DFT results

ωB97M-V//ωB97X-D3(BJ) predicts that the splitting of a free CFClBrI molecule into neutral CFClBr and I fragments (remark: not checked against measurements) has a bond dissociation energy (BDE) at 0 K of 1.82 eV.

LAK on r²SCAN geometries gives an O atom (bonded to 1 Ga and 3 Zn; 2.82 Å from the defect) at an O vacancy holding one H (charge -1; as H on metal; the missing O was bonded to 2 In and 2 Zn; nearest metals Zn at 2.1 Å, In at 2.2 Å, In at 2.3 Å, Zn at 2.3 Å and Ga at 3.4 Å) in a-InGaZnO4 (low density, 5.24 g/cc) (remark: such values missed their lab check; a learned potential made the glass; it may ionize in a larger cell; metals trap two of the electrons, and in HSE06 such forms are almost never as stable as charge +1) a nuclear quadrupole coupling constant C_Q of ¹⁷O of -2.84 MHz.

r²SCAN+rVV10 gives a shorted PbTiO3-based FeCAP (P4mm phase, (001) orientation) with Pd(001) electrodes (16 cation planes thick, ending in TiO2 below and PbO above, fcc Pd strained to fit the film, abrupt single-domain model, polarized toward the top interface, at the interface that the polarization points toward) (remark: not checked against measurements) a density of atomic contacts across the interface between film-side Pb and electrode-side Pd of 6.6 per nm², a shortest Pb(film)–Pd(electrode) distance of 2.59 angstrom and an average Pb(film)–Pd(electrode) contact distance of 2.59 angstrom.

r²SCAN gives Mg on Si's site next to Si on C's site in 4H-SiC (P63mc) (4H polytype, charge 0, C3v symmetry) an average Mg–C bond length over 3 bonds to the defect Mg of 2.021 angstrom and a total spin magnetic moment of 0 μB.

ωB97M-V//ωB97X-D3(BJ) predicts that the gas-phase dissociation ZrCp(OH)2⁺ → ZrCp(OH)⁺ + OH (remark: not checked against measurements) has a fragmentation energy at 0 K of 5.23 eV.

r²SCAN gives an O atom (bonded to 1 In and 2 Zn; 3.45 Å from the defect) at an O vacancy holding one H (charge +1; as H on metal; the missing O was bonded to 1 In and 2 Zn; nearest metals In at 1.8 Å, Zn at 2.1 Å, Zn at 2.7 Å, In at 3.6 Å and In at 3.6 Å) in amorphous In-Zn oxide (In:Zn = 5:1) (remark: not checked against measurements; a learned potential made the glass; without the cell's charged background, about 0.2 eV higher per unit of positive charge; with the core hole its sign may differ) an initial-state O 1s binding energy relative to the average for oxygen in the defect-free film of -0.03 eV and an initial-state contribution to the O 1s binding energy shift, referenced to the same atom with no defect present of 0.51 eV.

transition-state theory on rev-vdW-DF2//r²SCAN+rVV10 predicts that the reaction [C4H9S]* + WF6 → F* + [C4H9S]WF5 at a full inhibitor layer of butanethiol (bound by BuSH → C4H9S* + ½ H2; 5.6 per nm²) on bare TiN(100) (1.78 nm² cell, gas at 10 Pa) (remark: not checked against measurements; from a constrained structure, not a true saddle; the constraint may raise the top; the reference layer relaxed to a lower form; the top may be a constrained point on the way into the layer; with estimated vibrations) has a decadic logarithm of the reaction probability per incident molecule at 400 °C of -17.5.

transition-state theory on r²SCAN+rVV10 predicts that tetrakis(dimethylamido)hafnium adsorbed on a full inhibitor layer of butylamine (bound by BuNH2 → C4H10N* + ½ H2; 2.5 per nm²) on bare Ru(0001) (1.57 nm² cell) (remark: not checked against measurements; with estimated vibrations) has an Arrhenius parameter E_a of molecular desorption at 250 °C of 0.89 eV, a log10(ν_des / s⁻¹) for desorption of the intact molecule at 250 °C of 19.1, a log10 of the rate constant for non-dissociative desorption in s⁻¹ at 150 °C of 8.5, a log10 of the rate constant for non-dissociative desorption in s⁻¹ at 250 °C of 10.5 and a log10 of the rate constant for non-dissociative desorption in s⁻¹ at 350 °C of 11.9.